{"compound": "fluorite-type LaH2", "system": "(111) face, 9.7 Å film", "method": "MACE-MPA-0 (machine-learned potential)", "γ_surf [J/m²]": 0.7}
{"compound": "ordered Ge0.5Si0.5O2", "space_group": "P-421m, No. 113", "system": "(001) face, 5.6 Å film", "method": "PET-OMat-S (machine-learned potential)", "γ_surf [J/m²]": 0.8}